Computed values

[LAK on r2SCAN geometries] amorphous indium gallium zinc oxide with an atomic ratio of In:Ga:Zn = 3:2:1, O atom (bonded to 2 In, 1 Ga and 1 Zn at 1.88 to 2.65 Å), defect-free, quenched sample 6 (remark: such values missed their lab check; a learned potential made the glass): quadrupole coupling C_Q of ¹⁷O = 4.36 MHz
[optB88-vdW//rev-vdW-DF2] Al(C2H5)3* → Al(C2H5)2* + C2H5* on Al/Rh-terminated RhAl(110) with 15.8 Rh/nm² preadsorbed, 1.01 nm² cell (remark: the same calculation in rev-vdW-DF2 missed its lab check on clean surfaces' barriers; an adsorbed state may be short-lived; it may split as it lands): activation barrier from the adsorbed reactant = 0.09 eV
[harmonic transition-state theory on optB88-vdW//rev-vdW-DF2] reaction Rh(cod)(Cp)* → Rh(cod)* + (Cp)* on Rh(100), cod: 1,5-cyclooctadiene (remark: the same calculation in rev-vdW-DF2 missed its lab check on barriers; the path may rise further; only an estimate, as no saddle converged): log10 of the forward rate constant in s⁻¹ (200 °C) = 5.1, log10 of the forward rate constant in s⁻¹ (300 °C) = 6.3, log10 of the forward rate constant in s⁻¹ (400 °C) = 7.1, log10 of the backward rate constant in s⁻¹ (300 °C, per site at unit coverages) = -16.3, log10 of the reaction probability per collision from the gas (300 °C) = 0.0
[HSE06] wurtzite AlN (P63mc, #186), silicon-hafnium pair (SiAl–HfAl), charge +1, spin 1/2, about C1 symmetry, nucleus: Al with 4 N at 1.86 to 1.89 Å, 3.18 Å from the atom with the most spin (remark: sensitive to the k-mesh; the isotropic part lacks core polarization): isotropic ²⁷Al hyperfine coupling a = 32.7 MHz, axial ²⁷Al hyperfine coupling b (A∥ = a + 2b) = 2.21 MHz
[HSE06 on r2SCAN+rVV10 geometries] t-phase HfO2 (space group P42/nmc) with 6.25 cation% La and 6.25 cation% Ta, clamped to the polar phase's (001) plane at 0% biaxial strain, in its own lowest orientation, one quasi-random Hf28La2Ta2O64 cell (remark: not checked against measurements; the tetragonal cell is distorted, and is tetragonal only on average): highest filled level relative to the polar Pca21 film's (aligned at the anions) = -0.01 eV, lowest empty level relative to the polar Pca21 film's (aligned at the anions) = 0.26 eV
[ωB97X-D3(BJ)] gaseous Ti(NMe2)3(O2CH)⁺, doublet, cation of: tris(dimethylamido)(formato)titanium: shortest Ti-N distance (center to ligand) = 1.820 Å, longest Ti-N distance (center to ligand) = 2.121 Å, Ti-O distance (center to ligand) = 2.075 Å, smallest N-Ti-N angle = 92 degrees, largest N-Ti-N angle = 114 degrees, smallest N-Ti-O angle = 85 degrees
[HSEsol] monoclinic HfO2 (P21/c, #14), titanium-lutetium pair (TiHf–LuHf), in its lowest form at each charge (remark: the supercell may bias an open shell's anisotropy; not checked against measurements): slope of the formation energy with tensile biaxial strain in the (001) plane (charge 0) = -6 meV/%, slope of the formation energy with tensile strain under uniaxial stress along [100] (charge 0) = -21 meV/%
[HSE06] near-interface H interstitial in the o-Hf0.5Zr0.5O2(100)/a-Al2O3 stack, 0.1 Å into the amorphous Al2O3 from interface 1, bonded to 1 O at charge +1, bonded to 2 Al at charge -1 (remark: one site in one model; the H stays a proton, with its electrons on the stack's own atoms; this method missed its lab check): isotropic Zr-91 hyperfine coupling of the atom with the most spin (charge state 0) = 28.5 MHz
[harmonic transition-state theory on r2SCAN+rVV10//rev-vdW-DF2] the reaction TiCp2(NH)* → TiCp2* + NH* on N/Ti-terminated TiN(100) (remark: the same calculation in rev-vdW-DF2 missed its lab check on barriers): log10 of the forward rate constant in s⁻¹ (200 °C) = -12.6, log10 of the forward rate constant in s⁻¹ (300 °C) = -8.0, log10 of the forward rate constant in s⁻¹ (400 °C) = -4.7, log10 of the backward rate constant in s⁻¹ (300 °C, per site at unit coverages) = 10.2
[PBEsol ΔSCF on r2SCAN+rVV10 geometries] clean monoclinic ZrO2(001) slab, surface Zr atom (bonded to 4 O, and to Cl of the adsorbate; 0.5 Å below the adsorbate-free surface's top heavy atom) beside reacted MoO2Cl2 (split into ClMoO2 (on O and Zr) and Cl (on Zr)), coverage 0.93 per nm² (remark: its lab check passed, but had no case like this; the surface is metastable, as it has a lower form; other products may be lower; less sure for a transition metal in a compound): core-level Zr 3d5/2 binding-energy shift (relative to the substrate's own line) = 0.10 eV
[r2SCAN] orthorhombic ordered Mg0.5Zn0.5O (Pmc21, #26), chlorine substituting for oxygen (ClO), an ordered alloy, on the 2a site with 2 Mg + 2 Zn neighbours at a mean 1.98 Å: Bader charge of the Cl atom (defect charge +1) = -0.77 e
[PBEsol ΔSCF on HSE06 geometries] SiO2 layer on the 4H-SiC(1-100) surface, C atom (bonded to 1 C at 1.50 Å and 3 Si at 1.92 to 1.98 Å; bonded to the added C; 1.4 Å into the 4H-SiC from the interface) at C on Si's site (charge +1; spin moment 1 μB; 2.3 Å into the 4H-SiC from the interface) in a stack (remark: atoms' shifts narrowly missed their lab check; one small model of the interface): initial-state part of the C 1s shift (relative to the same atom without the defect) = 1.53 eV, final-state (screening) part of the C 1s shift (relative to the same atom without the defect) = -0.24 eV
[optB86b-vdW on r2SCAN geometries] ZrSi2 (Cmcm), Rh on Zr's site (remark: not checked against measurements): solution energy (against bulk Rh and bulk Zr) = 2.16 eV
[harmonic transition-state theory on RPBE//rev-vdW-DF2] ZrF4* + AlCl2* → AlCl2F* + ZrF3* on the Al-terminated D023 ZrAl3(110) surface: log10 of the forward rate constant in s⁻¹ (200 °C, per site at unit coverages) = 5.8, log10 of the forward rate constant in s⁻¹ (300 °C, per site at unit coverages) = 7.1, log10 of the forward rate constant in s⁻¹ (400 °C, per site at unit coverages) = 8.0, log10 of the backward rate constant in s⁻¹ (300 °C, per site at unit coverages) = 9.6
[RPBE on rescaled r2SCAN geometries] cubic RuAl (Pm-3m, #221), Ti_Al-N_i pair, CsCl type structure, 108-site supercell (remark: not checked against measurements; only an order of magnitude, with no vibrational entropy): log10 of the equilibrium pairing constant (the pairs' concentration over the product of the lone atoms', all per host atom, in dilute solution at 100 °C) = 6.0, log10 of the equilibrium pairing constant (the pairs' concentration over the product of the lone atoms', all per host atom, in dilute solution at 400 °C) = 3.6
[PBEsol on HSE06 geometries] HfSiO4 (I41/amd), P on Si's site next to Y on Hf's site, charge +1, spin 1/2, about Cs symmetry, nucleus: Y with 8 O at 2.19 to 2.48 Å, part of the defect, 2.48 Å from the atom with the most spin: net spin on the atom (in its Voronoi cell) = -0.003 electrons